ordered InP<sub>0.75</sub>As<sub>0.25</sub> in R3m, neutral indium on the phosphorus site (In<sub>P</sub>) (site 1 of 3), 32-atom supercell by r²SCAN (remark: doubtful) => M<sub>tot</sub> per cell 0.222 μ_B, largest atomic spin magnetic moment 0.033 μ_B
Ge<sub>3</sub>O<sub>12</sub>SnZn<sub>4</sub> in Cm by PBE => electron band mass 0.32 mₑ